First-principles data

DFT-LDA run on lautite (CuAsS), (100) surface plane, 5.6 Å film finished: avg. NN distance r_NN = 2.205 angstrom, film thickness (nucleus to nucleus) = 3.951 angstrom, smallest interatomic separation = 2.184 angstrom
PBE+D3(BJ) run on alpha-AgF2, 2D sheet, 2 layers finished: avg. NN distance r_NN = 2.084 angstrom, thickness between the outermost atoms = 4.540 angstrom, average layer spacing d_avg = 3.062 angstrom
DFT-LDA run on TiGeSi (Fdd2, No. 43), (010) surface plane, 4.3 Å film finished: avg. NN distance r_NN = 2.466 angstrom, film thickness (nucleus to nucleus) = 2.624 angstrom, smallest interatomic separation = 2.447 angstrom
DFT (PBE) run on MgZnO2 (P3m1, No. 156), (11-20) surface plane, 8.2 Å film finished: avg. NN distance r_NN = 1.944 angstrom, film thickness (nucleus to nucleus) = 6.646 angstrom, smallest interatomic separation = 1.887 angstrom
DFT (PBE) run on Nb2CN (R-3m), (11-20) surface, 7.9 Å film finished: avg. NN distance r_NN = 2.111 angstrom, film thickness (nucleus to nucleus) = 6.404 angstrom, smallest interatomic separation = 2.078 angstrom
DFT (PBE) run on Mg2Sn2As3 (R3m, No. 160), (11-20) surface plane, 6.1 Å film finished: avg. NN distance r_NN = 2.672 angstrom, film thickness (nucleus to nucleus) = 4.407 angstrom, smallest interatomic separation = 2.555 angstrom
r2SCAN+D3(BJ) run on YCl3 (C2/m, No. 12), 2D sheet, 1 layer finished: avg. NN distance r_NN = 2.643 angstrom, thickness between the outermost atoms = 2.966 angstrom, cell parameter a = 6.846 angstrom
DFT (PBE) run on SrI2 (Pnma), (100) surface, 12.6 Å film finished: avg. NN distance r_NN = 3.341 angstrom, film thickness (nucleus to nucleus) = 9.780 angstrom, smallest interatomic separation = 3.283 angstrom